Simulation summary

When a surface Ti atom (bonded to 8 Si, and to I and Hf of the adsorbate; level with the adsorbate-free surface's top heavy atom; one of 2 alike) beside intact adsorbed HfI4 on bare C54-phase TiSi₂(001) (coverage = 0.64/nm2) is calculated with PBEsol ΔSCF on r2SCAN+rVV10 geometries (remark: its lab check passed, but had no case like this; the thin slab distorts; the surface is metastable, as it has a lower form; its calibration, in a metal, may not carry over), the Ti 2p3/2 core-electron binding energy (CEBE) from EF on a scale anchored to one measured line is 453.86 eV.
When a surface Ti atom (bonded to 3 O and 3 N; 1.1 Å below the surface's top heavy atom; one of 12 alike) of O/TiN(111) (1 ML in bulk-continuation N sites, 1/3 of the O present as OH) is calculated with PBEsol ΔSCF on r2SCAN+rVV10 geometries (remark: its lab check passed, but had no case like this; an idealized termination; its calibration, in a metal, may not carry over), the Ti 2p3/2 core-electron binding energy (CEBE) from EF on a scale anchored to one measured line is 455.03 eV.
We ran PBEsol ΔSCF on r2SCAN geometries on a Ti atom (bonded to 5 N at 2.05 to 2.16 Å; 2.1 Å from the defect's centre; in the electrode's outer plane) at an O vacancy (2.0 Å into the monoclinic HfO2(010) from the electrode's outer plane) in a stack of MIM structure with a monoclinic HfO₂(010) dielectric and TiN(001) electrodes (remark: atoms' shifts narrowly missed their lab check; one small model of the interface; the stack has a lower, rebuilt form) and found that its BE(Ti 2p3/2) from the Fermi level after calibration against a single measured line is 455.26 eV, its Ti 2p core-level shift relative to the mean binding energy inside the defect-free electrode is -0.26 eV, its Ti 2p ΔBE (initial-state part, ref. mean BE inside the electrode without the defect) is -0.33 eV and its Ti 2p final-state shift vs. the mean peak position in the electrode interior in the absence of the defect is 0.07 eV.